compound & space group & case & method & remark & result \\
\hline
Sr4Te3 & R-3m & - & PET-OMat-S+D3(BJ) (machine-learned potential) & - & V/N 39.9 Å^3/atom \\
ordered Rb0.5Li0.5I & Cmcm & - & GGA-PBEsol & doubtful & harmonic mean of the directional hole effective masses 0.851 m_e \\
ZrAg5 & Cmmm & lattice parameters set to ZrPd5 values & EAM (force field) & without LO-TO splitting & ω_max(Γ) 238 cm-1 \\
TaF4 & Fmmm & - & r2SCAN+rVV10 & - & calculated density 6.688 g/cm3; average nearest-neighbor distance 1.941 angstrom; lattice parameter along the a axis 5.735 angstrom; b lattice parameter 5.738 angstrom; cell length c 7.754 angstrom; mean distance d_avg of the 6 nearest atoms from the Ta site 1.980 angstrom \\